Computed values

## MgZn2SSe2 (Imm2), As substituting for Se (next to 4 Zn), 1 in 10
DD-r2SCANH results
theoretical widest gap near the Fermi level: 1.879 eV
theoretical gap between filled and empty levels: 1.326 eV
net spin moment of the cell: 1 μB
largest spin moment on one atom: 0.321 μB

## Ga₆Ir₄Y (I4̄2m)
GGA-PBEsol results
density of states within about 0.4 eV of the Fermi level: 0.531 states/eV per atom
shear modulus (Hill average): 35.78 GPa
Young's modulus (Hill average): 99.50 GPa
elastic constant C11: 188.8 GPa
elastic constant C12: 138.3 GPa
elastic constant C13: 120.9 GPa